Simulation summary

GFN1-xTB (tight binding) predicts that hcp Ag (space group P63/mmc) has a lowest optical phonon at the zone centre (negative if imaginary) of 65.69 cm⁻¹.

PET-OMAD-S+D3(BJ) (machine-learned potential) predicts that orthorhombic TiZrN2I2 (space group Pmm2) has a lowest optical phonon at the zone centre (negative if imaginary) of 48.05 cm⁻¹.

PBE+D3(BJ) gives rhombohedral Zn2PBr (space group R3m) (+2% biaxial strain in the (0001) plane) a lowest optical phonon at the zone centre (negative if imaginary) of 48.39 cm⁻¹.

optB88-vdW predicts that hexagonal TaSi (space group P63/mmc) has a lowest optical phonon at the zone centre (negative if imaginary) of 64.73 cm⁻¹.

PBE gives monoclinic SnGe2Si3N8 (space group Pm) (+2.4% biaxial strain in the (010) plane) a lowest optical phonon at the zone centre (negative if imaginary) of 91.49 cm⁻¹, a mean electronic relative permittivity of 5.132 and a long-wavelength refractive index (mean over directions) of 2.265.

PBE predicts that zinc-blende ZnS (space group F-43m) (+1.2% biaxial strain in the (001) plane) has a lowest optical phonon at the zone centre (negative if imaginary) of 255.1 cm⁻¹, a mean electronic relative permittivity of 5.937 and a long-wavelength refractive index (mean over directions) of 2.437. Experiment gives unstrained ZnS (sphalerite, F-43m) a refractive index of 2.368 (visible). Experiment gives unstrained ZnS (zincblende, F-43m) an electronic permittivity of 5.

PBEsol predicts that rhombohedral Ni2BiInO6 (space group R3) has a lowest optical phonon at the zone centre (negative if imaginary) of 113.7 cm⁻¹.

PET-OMat-S (machine-learned potential) gives Hg3Mg3SeTe5 (space group P3m1) a lowest optical phonon at the zone centre (negative if imaginary) of 16.34 cm⁻¹.